| Compound | Space group | System | Functional | Lattice constant a [Å] | Lattice constant b [Å] | Lattice constant c [Å] | Density [g/cm³] | Mean distance to the nearest neighbour [Å] | Shortest distance from Ge to its first shell of neighbours [Å] |
|---|---|---|---|---|---|---|---|---|---|
| GeN₄Si₂ | #6 | -0.75% biaxial strain in the (100) plane | DFT (PBE) | 7.808 | 2.965 | 7.761 | 3.920 | 1.754 | 1.817 |